Calculated properties

Q: What does r2SCAN (our DFT code, on VASP's structure) give for the B-doped a-Ti0.50Si0.50/Si contact (sample 23, dopant on Si site 1 in plane 5, with 4 Si neighbors)?
A: The segregation energy with respect to a bulk site is -0.33 eV and the change in n-type Schottky barrier height is 0.860 eV.

Q: What does HSE06 (VASP, on a learned potential's structure, coarse mesh) give for a Σ = 7 (123) CSL boundary in molybdenum (second structure) with carbon both inserted in cavity 1 and substituted at the compressed site?
A: The segregation energy per point defect is -2.00 eV.

Task: estimate the r2SCAN result for arsenic replacing silicon at site 2 (surrounded by 2 Mo and 3 Si) in atomic plane 1 of sample 1 of an amorphous Mo0.33Si0.67 contact on silicon.
Answer: dopant-induced volume change ΔV 4.14 Å³, residual energy after dopant removal -4e-05 eV and magnitude of the residual volume change ΔV_res after dopant removal 0.33 Å³

Task: estimate the r2SCAN (CP2K, on a learned potential's structure, mesh ang: 28, transmission mesh ang: 130) result for a (20-21) boundary between two Ru grains.
Answer: area-specific resistance (ASR) 0.483 fΩ m²

Task: estimate the CCSD(T) (PySCF, jul-cc-pV(D+d)Z) result for the insertion of GaH into H3Si-OH.
Answer: complex binding energy 16.62 kJ/mol, ΔE‡ for insertion 62.26 kJ/mol and ΔE of reaction -65.66 kJ/mol

Q: What does r2SCAN (our DFT code, on a learned potential's structure, mesh ang: 24) give for a Σ11(113) grain boundary in Ir with Si for its tight atom?
A: The segregation energy per point defect is -0.36 eV.

Q: What does CCSD(T) at the basis limit give for the insertion of N(NH2) into H3Si-SiH2CH3?
A: The ΔE‡ for insertion is 9.48 kJ/mol and the ΔE of reaction is -303.20 kJ/mol.

Q: What does BEEF-vdW (VASP) give for oxygen on a monolayer of Ni on Pd(111) at -1.5% strain?
A: The O adsorption energy at 1/4 ML coverage is -3.62 eV and the ω_⊥ of adsorbed O at θ = 1/4 ML is 127 cm-1.

Task: estimate the r2SCAN result for the Cu Σ19(331) GB with O_i at site 1.
Answer: GB expansion e_GB 0.434 Å and area-specific resistance (ASR) 0.776 fΩ m²

Task: estimate the the mean of r2SCAN and BEEF-vdW result for oxygen on a monolayer of Ir on Rh(111) at -3.7% strain.
Answer: O adsorption energy at 1/4 ML coverage -1.34 eV and energy change ΔE for reversing the order of the top two layers beneath an oxygen adlayer -0.18 eV per atom

Q: What does r2SCAN give for the As impurity occupying Si site 1 in the amorphous Ti0.50Si0.50 contact film on Si (sample 4, neighbouring atoms: 1 Ti and 3 Si)?
A: The dopant-induced volume change ΔV is 2.05 Å³, the residual energy after dopant removal is -3e-05 eV and the magnitude of the residual volume change ΔV_res after dopant removal is 0.060 Å³.

Task: estimate the HSE06 (VASP, on relaxed structures, repeats: 2x1x1) result for C migration along the Si⁰-Si³⁺-O path at the Si(110)/SiO2 interface (model G, entry 17, Si-Si bond length 2.33 Å, Si-O-Si angle 136°).
Answer: E_f (relative to the atom in c-Si) 0.6 eV

Task: estimate the r2SCAN (VASP, relaxed, arrangements: 3, test path: True) result for Li migration in the +1 charge state along O-Si⁴⁺-O at the Si(001)/SiO2 interface (model A, around site 30, Si-O-Si angles 161° and 154°).
Answer: migration barrier E_m 0.91 eV

Task: estimate the HSE06 (our DFT code, on a learned potential's structure, coarse mesh) result for a (11-22) GB in Ru interstitially doped with C at positions 2 and 3.
Answer: segregation energy per point defect -1.02 eV and specific grain-boundary energy -0.53 J m-2

Task: estimate the the mean of r2SCAN and BEEF-vdW result for oxygen on a monolayer of Hf on Zr on Hf(0001).
Answer: O adsorption energy at 1/4 ML coverage -6.32 eV, ω_⊥ of adsorbed O at θ = 1/4 ML 426 cm-1 and energy change ΔE for reversing the order of the top two layers beneath an oxygen adlayer 0.053 eV per atom

Q: What does r2SCAN (VASP, unrelaxed, k points: 4, spin orbit: False) give for Sn for Si in plane 1 (site 3, with 4 Ti and 2 Si as neighbours) at a contact of amorphous Ti0.50Si0.50 on Si, sample 7?
A: The segregation energy with respect to a bulk site is -0.18 eV and the change in n-type Schottky barrier height is -0.016 eV.

Task: estimate the r2SCAN result for the C-doped a-Ti0.50Si0.50/Si contact (sample 26, dopant on Si site 2 in plane 3, with 4 Si neighbors).
Answer: dopant-induced volume change ΔV -14.5 Å³, residual energy after dopant removal 0.00084 eV and magnitude of the residual volume change ΔV_res after dopant removal 0.21 Å³

Task: estimate the LDA (CP2K, on a learned potential's structure, f shell: True, mesh ang: 28, transmission mesh ang: 130) result for a Σ9(114) grain boundary in Mo (structure 2) with S at interstitial site 3.
Answer: area-specific resistance (ASR) 1.167 fΩ m²

Task: estimate the r2SCAN (our DFT code, on VASP's structure) result for the In-doped a-Ti0.33Si0.67/Si contact (sample 4, dopant on Si site 2 in plane 2, with 4 Si neighbors).
Answer: segregation energy with respect to a bulk site -0.69 eV and change in n-type Schottky barrier height 0.286 eV

Q: What does HSE06 with spin–orbit coupling give for the As-doped a-Pt0.50Si0.50/Si contact (sample 2, dopant on Si site 4 in plane 2, with 4 Si neighbors)?
A: The segregation energy with respect to a bulk site is -1.08 eV and the change in n-type Schottky barrier height is -0.407 eV.

Q: What does r2SCAN (VASP, unrelaxed, cells: 2) give for the P-doped Si0.5Ge0.5/a-Ti0.50(Si,Ge)0.50 junction (wide sample 4, dopant on Si site 3 in layer 5, 4 neighboring Si)?
A: The segregation energy with respect to a bulk site is -0.5 eV and the change in n-type Schottky barrier height is -0.350 eV.

Task: estimate the HSE06 with spin–orbit coupling result for the P-doped a-Ti0.50Si0.50/Si contact (sample 14, dopant on Si site 1 in plane 3, with 4 Si neighbors).
Answer: segregation energy with respect to a bulk site -0.33 eV and change in n-type Schottky barrier height -0.170 eV

Task: estimate the kinetic Monte Carlo on BEEF-vdW (VASP) result for oxygen on a monolayer of Pt on Ir(111), after 10 L of O2 at 450 K.
Answer: oxygen coverage 0.00 ML

Q: What does HSE06 (VASP, unrelaxed, k points: 2, spin: True) give for P for Si in plane 2 (site 1, with 4 Si as neighbours) at a contact of amorphous Co0.50Si0.50 on Si, sample 2?
A: The segregation energy with respect to a bulk site is -1.00 eV and the change in n-type Schottky barrier height is -0.550 eV.